Computed values

* trigonal Rb2NaMnH6 (P-3m1): PBEsol volume 17.2 Å³ per atom
* orthorhombic Sr2CuF6 (Cmce), -1% uniaxial deformation along [100]: PET-OMat-S (machine-learned potential) E_strained − E_unstrained 0.445 meV atom⁻¹, axial stress under uniaxial loading (tensile positive) -0.915 GPa
* tetragonal GaAsS4 (I-4): HSE06 c33 40.33 GPa, c44 22.98 GPa, Poisson's ratio ν_H in the Hill approximation 0.216, polycrystalline longitudinal sound velocity 3.618 km/s, polycrystalline transverse sound velocity 2.179 km/s, Debye temperature derived from elastic moduli 246.0 K
* rhombohedral Au2Al2C3 (R3m), under an applied pressure of 4.5 GPa: PBEsol volume 12.8 Å³ per atom
* triclinic C23H12F3NO6S4 (P-1), under an applied pressure of 2 GPa: HSE06+D3(BJ) (remark: doubtful: the cell isn't fully relaxed) theoretical energy band gap 1.64 eV
* tetragonal Mg7MnO8 (P4/mmm), +1% uniaxial deformation along [110]: PBEsol+U largest single-site spin moment (m_max) 4.434 μ_B
* triclinic NaInP (P-1): LDA (remark: doubtful: the gap is so narrow that the bands may be inverted) hole effective mass (harmonic mean over directions) 0.288 m₀
* rhombohedral InAl4N2P3 (R3m), biaxially strained by +1% in the (0001) plane: optPBE-vdW volume 18.0 Å³ per atom
* hexagonal Fe2Cu3Ge (P6_3/mmc): r²SCAN-L DOS near E_F (about ±0.4 eV) 0.573 states/eV per atom, spin polarization near E_F -42.93 %, largest single-site spin moment (m_max) 2.760 μ_B
* hexagonal Ti2SnN (P6_3/mmc): PBEsol+DMFT largest long-lived d-shell local moment in the paramagnetic state 0.171 μ_B, maximum instantaneous local moment of a d shell 1.574 μ_B, quasiparticle mass enhancement 1/Z 1.219
* Pd5ZnBi (P4/mmm), +1% biaxial strain in the (001) plane: PBEsol E_strained − E_unstrained 1.044 meV atom⁻¹, mean in-plane stress σ_∥ (positive = tensile) 0.976 GPa
* TiWCo5CuAl4 (Pmmm): PBEsol density ρ 7.999 g/cm^3, nearest-neighbor distance averaged over all atoms 2.474 Å, lattice parameter a 2.832 Å, lattice parameter b 4.162 Å, unit-cell parameter c 12.29 Å, mean bond length between the Cu site and its 14 nearest neighbours 2.694 Å
* trigonal CaYZn2Ga2 (P-3m1), biaxially strained by +2% in the (0001) plane: PBEsol DOS near E_F (about ±0.2 eV) 0.399 states/eV per atom, E_strained − E_unstrained 6.642 meV atom⁻¹, mean in-plane stress σ_∥ (positive = tensile) 2.863 GPa
* tetragonal LaGa6Al (P4/mmm), uniaxial ε_[110] = +3%, ε_⊥ = 0: PBEsol (remark: doubtful) DOS near E_F (about ±0.2 eV) 0.384 states/eV per atom, E_strained − E_unstrained 3.951 meV atom⁻¹
* Heusler FeCo2In: r2SCAN theoretical energy band gap 0.00 eV
* tetragonal Lu4CuIn3 (P4/mmm), biaxially strained by +0.8% in the (001) plane: PBEsol volume 22.8 Å³ per atom